DFT results

compound; space group; case; method; calculated electronic band gap [eV]
Ce₂HfO₆; No. 164; -; HSE; 3.3
BiSbPI; No. 156; -; GGA-PBE; 0.0
SnGeSi₂O₈; No. 10; -; HSE06@PBE; 4.0
Ta₂Nb₂WC₅; No. 166; +2% biaxial strain in the (0001) plane, other dimensions held; GGA-PBEsol; 0.0
In₂GaAlN₄; No. 7; -; mBJ; 1.9
Na₃VAs₂Cl₂; No. 42; at 1 GPa; AM05; 0.3
LiScS₂; No. 166; -2% biaxial strain in the (0001) plane; WC; 1.1
KScSTe; No. 25; -; SCAN; 1.4